Simulation summary

Task: estimate the HSE06 ΔSCF on r2SCAN geometries result for a missing O atom neighboring a Sr dopant on a Hf site in baddeleyite-type hafnia (charge -2, on the O site with 3 Hf at 2.04 to 2.14 Å, atom: Sr with 6 O at 2.28 to 2.56 Å, part of the defect) (remark: such values missed their lab check, which had only other elements).
Answer: Sr 3d core-level shift with respect to Sr_Hf in the -2 charge state 0.10 eV